DFT results

compound  symmetry  case  method  calculated widest gap near the Fermi level [eV]  calculated gap between filled and empty levels [eV]
orthorhombic HfP<sub>2</sub>S<sub>6</sub>  Fdd2  As<sub>P</sub> defect, 1 in 8  HSE06  3.076  3.076
monoclinic ordered YSc<sub>1.5</sub>In<sub>0.5</sub>N<sub>3</sub>  Pm  -  r2SCAN  0.845  0.845
monoclinic tellurium disulfide (TeS<sub>2</sub>)  C2  Se<sub>S</sub> defect, 1 in 16  LDA  0.989  0.989
CsScS2  R3m  -  PBE0  3.433  3.433